Computed values

AuPd in R-3m, ε_biax = +0.5% in the (0001) plane
functional: PBEsol
lattice strain Δd/d0 of the (0001) planes: -0.501 %

As2Cu4K in R-3m, ε_biax = +3% in the (0001) plane
functional: PBE
lattice strain Δd/d0 of the (0001) planes: -1.570 %

Ge2SbScTe5 in P3m1, ε_biax = +1% in the (0001) plane
functional: rev-vdW-DF2
lattice strain Δd/d0 of the (0001) planes: -0.786 %

TaNbC2 in R-3m, -1.5% biaxial strain in the (0001) plane
functional: LDA
lattice strain Δd/d0 of the (0001) planes: 1.143 %

La2TiFeO6 in R-3, -2% biaxial strain in the (0001) plane
functional: PBEsol
lattice strain Δd/d0 of the (0001) planes: 2.194 %

Bi2RuFeO6 in R3, +3% biaxial strain in the (0001) plane
functional: PBEsol
lattice strain Δd/d0 of the (0001) planes: -4.824 %

MoVSe4 in P-6m2, -2.25% biaxial strain in the (0001) plane
functional: rev-vdW-DF2
lattice strain Δd/d0 of the (0001) planes: 1.020 %

Mo2S3Se5W2 in P3m1, ε_biax = +1.6% in the (0001) plane
functional: PBE+D3(BJ)
lattice strain Δd/d0 of the (0001) planes: -0.587 %

TlBiS2 in R-3m, +1.5% biaxial strain in the (0001) plane
functional: PBE
lattice strain Δd/d0 of the (0001) planes: -1.468 %

TaNbCN in P3m1, -1.2% biaxial strain in the (0001) plane
functional: PBEsol
lattice strain Δd/d0 of the (0001) planes: 0.686 %

Sc2SeTe in P3m1, ε_biax = +0.8% in the (0001) plane
functional: PBE+D3(BJ)
lattice strain Δd/d0 of the (0001) planes: -0.670 %

F12PdPtRb4 in R-3m, ε_biax = -2.4% in the (0001) plane
functional: PBE
lattice strain Δd/d0 of the (0001) planes: 2.151 %

1T-PtSe2 in P-3m1, ε_biax = -2% in the (0001) plane
functional: PBE+D3(BJ)
lattice strain Δd/d0 of the (0001) planes: 2.980 %

C2SiTa in P3m1, ε_biax = +0.5% in the (0001) plane
functional: PBE
lattice strain Δd/d0 of the (0001) planes: -0.287 %

Au2AgSn in P-6m2, -0.8% biaxial strain in the (0001) plane
functional: r2SCAN
lattice strain Δd/d0 of the (0001) planes: 1.078 %

MoN2Zr in P-6m2, ε_biax = +0.5% in the (0001) plane
functional: PBEsol
lattice strain Δd/d0 of the (0001) planes: -0.270 %